Computed values

individual Fe atom on an uncovered GaN(10-10) substrate by r2SCAN+rVV10 (remark: a lower site may have been missed) => distance to the nearest N atom (at the easiest hop's saddle) 2.10 Å, height above the clean surface's outermost atom (at the easiest hop's saddle) 1.29 Å, Bader charge (at the easiest hop's saddle) 0.54 e, magnitude of its Hirshfeld spin moment (at the easiest hop's saddle) 3.70 μB
adsorbed Mo monomer on N-modified Rh(111) (¼ ML N) by PBEsol (remark: the added element's arrangement is assumed) => distance to the nearest N atom (at the easiest hop's saddle) 1.86 Å, height above the clean surface's outermost atom (at the easiest hop's saddle) 0.78 Å, Bader charge (at the easiest hop's saddle) 0.96 e, magnitude of its Hirshfeld spin moment (at the easiest hop's saddle) 0.00 μB
a single Ni adatom on monolayer h-BN under 1.5% of biaxial tension by r2SCAN+rVV10 => distance to the nearest N atom (at its lowest site) 1.83 Å, height above the clean surface's outermost atom (at its lowest site) 1.78 Å, Bader charge (at its lowest site) 0.18 e, magnitude of its Hirshfeld spin moment (at its lowest site) 0.00 μB